When interstitial oxygen near the interface between amorphous Al2O3 and bixbyite In2O3(001) (charge-dependent bonding (0: 2 Al + 1 O, -2: 3 Al), 5.0 Å within a-Al2O3 from interface 1) is calculated with HISS (remark: one site in one model; a metastable level in HSE06; its depth differs with its charge; the same calculation in HSE06 missed its lab check), the 0/-1 transition level above the VBM of bixbyite In2O3 is 3.10 eV and the -1/-2 transition level above the VBM of bixbyite In2O3 is 2.11 eV.

We ran HSE06 on r2SCAN geometries on an O atom (bonded to 2 Ga and 1 Zn at 1.80 to 1.98 Å) in a-InGaZnO (In:Ga:Zn = 1:4:1) (defect-free, melt-quenched sample 4) (remark: such values missed their lab check; a learned potential made the glass) and found that its ¹⁷O quadrupole coupling constant (C_Q) is 2.41 MHz.

We ran r2SCAN+rVV10 on rev-vdW-DF2 geometries on an ordered monolayer of the sulfonic acid C4H10O3S (R-SO3H → RSO3* + H*, R = butyl, H* on a surface anion) on clean rutile TiO2(110) (remark: this kind of calculation missed its lab check; sensitive to the slab's thickness; at one density or more, not every molecule is bonded to the surface; at one density or more, protons moved, so the layer isn't quite the equation's product) and found that its energetically most favorable coverage on a per-molecule basis (out of 2.61, 3.49 and 5.23) is 2.61 molecules/nm².

We ran LAK + defect scattering theory on the N_{i}–V_{Al} center in Al3Hf (I4/mmm) (vacancy on the 4d Al site, in a hole beside the vacant site, D022 structure) (remark: not checked against measurements) and found that its Δρ_0,avg/c in the dilute limit is 25.8 μΩ cm per at.%.

When Ni(CH3N(CH3)CH2CHN(CH3)CH3) adspecies on the Al-terminated (100) surface of NiAl is calculated with rev-vdW-DF2, the d(Ni–N) in the adsorbate is 2.02 Å.

When an extra Au atom in fluorosilicate glass (SiOF) with 7% F (charge 0, mean over cells) is calculated with r2SCAN (remark: the glass is a bond-switching model), the Bader net charge q_B of Au at the top of the migration barrier is 0.01 e, the M_tot at the migration TS is 1 μB, the closest-atom distance from Au in the transition-state configuration for migration is 2.61 Å and the E_strain of the glass (transition state of migration) is 0.38 eV.

We ran r2SCAN+rVV10 on Ba/Mo co-doped tetragonal ZrO2 (P42/nmc) with 3.12% Ba and 3.12% Mo on the cation sites (zero stress, one Zr30BaMoO64 special quasirandom structure (SQS)) (remark: this method missed its lab check) and found that its ΔE relative to the polar Pca2_1 phase is 0.5 meV per formula unit.

We ran r2SCAN-D4/SMD//B3LYP-D4 with 12 explicit outer waters on [Au(HSO4)(H2O)] = [Au(SO4)(H2O)]⁻ + H⁺ in aqueous solution (ligand, in any protonation state: sulfate) (remark: the same calculation in ωB97M-V/SMD missed its lab check; the method's mean absolute error on like measurements is 2.6 log units; a species often fell apart among outer waters) and found that its acid dissociation constant (pKa) at 25 °C is -3.7.

When substitutional In on the Si site near the a-SiO2/a-InGaZnO4 interface, model 2 (within a-SiO2, 3.0 Å beyond interface 1, first shell of 4 O) is calculated with HISS (remark: one site in one model; a metastable level in HSE06; involves a charge at which the stack's own anions bond to each other; the same calculation in HSE06 missed its lab check), the Fermi level above the amorphous InGaZnO4 VBM at which charge states +1 and 0 have equal formation energy is 1.44 eV.

When Ca on Al's site next to N on O's site in alpha-Al2O3 (R-3c) (charge -1, spin 1/2, about C1 symmetry, nucleus: Al with 5 O at 1.87 to 1.99 Å and 1 N at 1.90 Å, 1.9 Å from the atom with the most spin) is calculated with HSE06 (remark: the isotropic part lacks core polarization), the ²⁷Al Fermi contact coupling A_iso is -29.5 MHz and the ²⁷Al dipolar hyperfine coupling b (A_∥ = a_iso + 2b) is 1.16 MHz.

We ran r2SCAN+rVV10 on a C atom (in C5H5Mg; bonded to H, 2 C and Mg; one of 5 alike) of the adsorbed product of the step O-H* + MgCp2 → O-Mg(C5H5)* + CpH on hydroxylated wurtzite ZnO(10-10), with 3.0 terminal OH, 3.0 bridging OH and 3.0 H2O per nm² (coverage 0.75 per nm²) (remark: the product may have lower forms) and found that its bond distance R(C–H) is 1.08 Å, its internuclear distance of the carbon-carbon bond is 1.42 Å, its bond distance R(C–Mg) is 2.36 Å and its perpendicular height above the outermost heavy atom of the adsorbate-free substrate is 1.8 Å.

When an ordered monolayer of the sulfonic acid C18H38O3S (R-SO3H → RSO3* + ½ H2, R = octadecyl) on clean (110) facet of RuAl (3.99 molecules/nm², 1 per cell) is calculated with BEEF-vdW on rev-vdW-DF2 geometries (remark: this kind of calculation missed its lab check; r2SCAN+rVV10's magnetism here may be an artefact; such changes were mostly too negative), the ΔΦ is 0.35 eV.

We ran DD-PBE0 on HSE06 geometries on Mg on Al's site next to Zr on Al's site in wurtzite AlN (P63mc) (charge +1, spin 1/2, about Cs symmetry, nucleus: Al with 4 N at 1.87 to 1.91 Å, 1.91 Å from the atom with the most spin) (remark: the isotropic part lacks core polarization) and found that its ²⁷Al Fermi contact coupling A_iso is -26.1 MHz and its ²⁷Al dipolar hyperfine coupling b (A_∥ = a_iso + 2b) is 1.04 MHz.

When gaseous Sn(SH) (name: (sulfanyl)tin) is calculated with binary-encounter-Bethe (BEB) theory on G0W0 levels//ωB97X-D3(BJ) (remark: not checked against measurements), the electron-impact ionization rate constant (Maxwellian EEDF, T_e = 2 eV) is 1.1e-15 m³/s, the electron-impact ionization rate constant (Maxwellian EEDF, T_e = 3 eV) is 6e-15 m³/s, the electron-impact ionization rate constant (Maxwellian EEDF, T_e = 5 eV) is 2.6e-14 m³/s and the electron-impact ionization rate constant (Maxwellian EEDF, T_e = 10 eV) is 9.8e-14 m³/s.

When an O atom (bonded to 1 In and 2 Ga; 2.89 Å from the defect) at an O vacancy holding one H (charge +1; as H on metal; the missing O was bonded to 1 In and 2 Ga; nearest metals Ga at 1.9 Å, In at 2.2 Å, Ga at 2.4 Å, Ga at 2.9 Å and Ga at 3.5 Å) in amorphous In-Ga oxide (In:Ga = 1:1) is calculated with HSE06 on r2SCAN geometries (remark: such values missed their lab check; a learned potential made the glass), the ¹⁷O quadrupole coupling constant (C_Q) is 6.34 MHz.

We ran r2SCAN on silicon (P63/mmc) (hexagonal-diamond structure, in shear on (10-10) along [-12-10], other stresses relaxed) and found that its strain energy at 21% shear strain is 171.0 meV/atom, its strain energy at 24.5% shear strain is 219.1 meV/atom, its strain energy at 28% shear strain is 267.9 meV/atom and its strain energy at 31.5% shear strain is 314.3 meV/atom.

We ran r2SCAN+rVV10 on initially unpassivated cubic TaN(100) with hydrogen adsorbed to an areal density of 10.4 atoms/nm² (lateral cell area of 0.77 nm²) (remark: a rebuilt layer, which a real surface needn't reach; the slab may be too thin; the starting surface has a lower form) and found that its Φ is 3.78 eV and its work-function difference, modified minus unmodified surface is 0.65 eV.

When a Ga atom (neighbours O at 1.82, 1.85, 1.86 and 1.87 Å; nearest metal Ga at 3.05 Å; 5.21 Å from the defect) at an O vacancy holding one H (charge 0; as H on metal; the missing O was bonded to 4 Ga; nearest metals Ga at 1.7 Å, Ga at 2.2 Å, Ga at 2.2 Å, Ga at 2.3 Å and Ga at 3.4 Å) in amorphous Ga2O3 is calculated with LAK on r2SCAN geometries (remark: a learned potential made the glass; this form is never the stable one in HSE06), the spin-up minus spin-down s-electron count in the atomic PAW sphere is 0.004 electrons, the p-electron spin moment of the atom within its PAW sphere is 0.002 electrons and the d-projected spin population within the atomic PAW sphere is 0.001 electrons.

We ran rev-vdW-DF2 on the reaction Mo(PF3)* → Mo* + PF3* on Si-terminated hexagonal MoSi2(10-11) (remark: this method puts whole depositions too far uphill) and found that its reaction energy relative to isolated adsorbed species, without coadsorbate interactions is 0.19 eV.

When the Mo(110)/w-Al0.67Sc0.33N(0001)/Mo(110) capacitor in short circuit (8 cation planes thick, ordered alloy with zigzag chains of the rarer cation, bcc Mo strained to fit the film, abrupt single-domain model, with 1/3 N removed for each outermost cation at its top interface, polarized toward the top interface, at the interface that the polarization points away from) is calculated with r2SCAN+rVV10 (remark: not checked against measurements), the areal density of contacts between nitrogen in the film and molybdenum in the electrode is 19.3 per nm², the shortest contact distance between film N and electrode Mo atoms is 2.07 Å, the avg. contact length, film N to electrode Mo is 2.33 Å, the areal density of contacts between aluminum in the film and molybdenum in the electrode is 13.3 per nm², the shortest contact distance between film Al and electrode Mo atoms is 2.66 Å and the avg. contact length, film Al to electrode Mo is 2.92 Å.

When the C_{Si}–Ti_{Si} center in 4H-silicon carbide (minimum-energy configuration at every charge state) is calculated with r2SCAN (remark: not checked against measurements), the relaxation volume of the defect with charge -1, electron chemical potential at the VBM is -3.2 Å3, the trace of the relaxation volume tensor for q = -1, E_F at the CBM is -3.5 Å3, the slope of defect formation energy vs. (001) biaxial tensile strain, charge state -1, Fermi level at VBM is 45 meV/%, the strain sensitivity of the defect formation energy under [100] uniaxial tensile stress, signed minimum over orientations (q = -1, Fermi level at VBM) is -23 meV/% and the max. dE_f/dε over orientations (uniaxial stress ∥ [100], tensile ε > 0, q = -1, E_F = E_VBM) is 39 meV/%.

When vacancy-assisted molybdenum migration in platinum dialuminide (Fm-3m) (at an Al lattice site with a paired Al vacancy, rich limits bounded by the pure elements or by spontaneously forming vacancies, no competing compounds included) is calculated with RPBE on r2SCAN geometries (remark: the same calculation in r2SCAN missed its lab check; diffusion in real samples may be far faster), the diffusion activation energy at the equilibrium vacancy concentration under Pt-rich conditions is 2.10 eV and the diffusion activation energy at the equilibrium vacancy concentration under Al-rich conditions is 3.42 eV.

When thermal ALD of TiSi2 on Si/Ti-terminated C54-TiSi2(131) (axes a < b < c) from Ti(CH3CH(CH3)O)4, then Si2Cl6, then H2 (doses: 10 Pa for 2 s then 100 Pa for 10 s then 100 Pa for 10 s, with 5 s purges) is calculated with a mean-field microkinetic model on optB88-vdW//rev-vdW-DF2 (worse than guessing on published processes) (remark: this model missed its lab check; growth from the precursor alone may be false; the model has no sink for the precursor's carbon, so any that stays limits growth; saturation is unsure, as dense layers rebuild the surface; no growth of TiSi2, with solid SiC favoured; that may be false, as this functional puts deposition too far uphill), the net Si GPC at 100 °C is 0.00 atoms/nm², the net Ti GPC at 100 °C is 0.00 atoms/nm², the net Si GPC at 200 °C is 0.00 atoms/nm² and the net Ti GPC at 200 °C is 0.00 atoms/nm².

We ran HSE06 on r2SCAN+rVV10 geometries on GaN:Zn,Si (16.7 and 16.7 cat%, respectively), layered hexagonal structure with the layers fixed flat (Ga32Zn8Si8N48 SQS supercell, one configuration, coherent with wurtzite (0001) at -2% biaxial strain) (remark: not checked against measurements) and found that its energy relative to the wurtzite film is 637.3 meV per formula unit.

We ran PBEsol ΔSCF on r2SCAN+rVV10 geometries on a C atom (in C5H2F6O2; bonded to O and 2 C, and to Ge of the surface) of reacted hexafluoroacetylacetone (enol) (inserted into a surface Ge-Si bond) on dimerized (100) face of Si0.5Ge0.5, each dimer carrying OH on its silicon atom and H on its germanium atom, with the OH groups zigzagging from side to side along the row (adsorbed at a surface density of 0.82 × 10¹⁴ per cm²) (remark: not checked against measurements; one random arrangement of the alloy; other products may be lower) and found that its C 1s core-electron binding energy (CEBE) shift relative to C attached to O and 2 C in hexafluoroacetylacetone vapor, with heavy neighbors 1.23, 1.43 and 1.54 Å away is -3.20 eV.

We ran r2SCAN+rVV10 on the reaction P-O + HBr → P-Br + H-O of one molecule with one P-O bond in BPSG oxide with atomic ratios B/Si = 3/14 and P/Si = 2/14 (simulation cell Si28B6P4O75) (one 1.58 Å target bond screened for a low TS and a low product, attacked P coordinated by 4 O, leaving O coordinated by 1 P and 1 Si at 137° to the bond) (remark: the glass is a bond-switching model) and found that its calculated E_LUMO − E_HOMO at Γ for the starting cell without the molecule is 5.71 eV, its calculated HOMO–LUMO gap of the reactant-complex cell at Γ is 5.07 eV and its calculated product-state energy gap of the cell at the Gamma point is 5.70 eV.

We ran PBEsol on the band of the symmetric stretch of H bonded to B and Mo (mixed with the antisymmetric Mo-B stretch of B bonded to four Mo; antisymmetric stretch of H bonded to B and Mo; the 3rd highest in wavenumber of 3 such; one mode per cell) at the reacting site after the step BH3 → BH2* + H* on bare Mo(110) (1.1 nm² cell) (remark: not checked against measurements; the product may have lower forms) and found that its infrared intensity I_⊥ (per cell, field perpendicular to the surface plane) is 0.0 km/mol.

When Pd substituted at the Ta position in non-crystalline Ta50C25N25 (averaged over sites) is calculated with PBEsol on r2SCAN geometries (remark: not checked against measurements; a learned potential made the glass; some hops end in hardly any well; sites were chosen for an easy hop of the host's atom), the activation barrier for a jump into an adjacent vacant Ta site is 0.22 eV.

When argon interstitial migration in rhodium aluminide (Pm-3m) (at 1 bar Ar, assuming a dilute solution and no compound formation) is calculated with RPBE + harmonic transition-state theory on rescaled r2SCAN geometries and vibrations (remark: not checked against measurements; the small cell strains the interstitial, raising its energy; the small cell strains the saddle, raising its energy; a lower path may have been missed), the base-10 logarithm of the permeability in atoms per meter per second at 100 °C is -160.5, the base-10 logarithm of the permeability in atoms per meter per second at 400 °C is -82.1 and the base-10 logarithm of the permeability in atoms per meter per second at 800 °C is -45.7.

When the reaction Co(tmeda)Cl2(g) + 3 SiH3N(CH3)2(g) → CoSi2(s) + tmeda(g) + 3 HN(CH3)2(g) + SiCl2(g) + 3 H2(g) (tmeda: tetramethylethylenediamine) is calculated with r2SCAN+rVV10//rev-vdW-DF2 (remark: this method missed its lab check, putting depositions too far uphill), the reaction energy (electronic) is 0.72 eV, the reaction free energy ΔG(T = 200 °C, p_i = 1 bar for each gas) is -1.62 eV, the reaction free energy ΔG(T = 300 °C, p_i = 1 bar for each gas) is -2.10 eV and the reaction free energy ΔG(T = 400 °C, p_i = 1 bar for each gas) is -2.57 eV.

We ran HSE06 + one-dimensional multiphonon theory on the point defect Y_{Zr} in zircon-type ZrSiO4 (total spin moment of 2 μB in the +1 charge state and 1 μB in the 0 charge state) (remark: from an extrapolated curve; such values missed their lab check badly, and real capture can be far faster) and found that its direct MPE hole capture cross section at room temperature (initial charge 0) is 8.8e-17 cm², its direct MPE hole capture cross section at 150 K (initial charge 0) is 2.9e-18 cm², its direct MPE hole capture cross section at 450 K (initial charge 0) is 4.3e-16 cm², its direct multiphonon hole capture coefficient at room temperature for the defect in charge state 0 is 5.3e-10 cm³/s and its apparent activation energy E_σ for hole capture at charge 0, from the cross-section near 300 K is 0.11 eV.

When Ba/Ta co-doped tetragonal HfO2 (P42/nmc) with 6.25% Ba and 12.5% Ta on the cation sites (zero stress, one Hf26Ta4Ba2O64 special quasirandom structure (SQS)) is calculated with LDA (remark: not checked against measurements; the tetragonal cell is distorted, and is tetragonal only on average), the smallest pseudocubic lattice constant is 5.056 Å, the intermediate-length cell edge in the pseudocubic setting is 5.094 Å and the long-axis lattice parameter of the pseudocubic cell is 5.142 Å.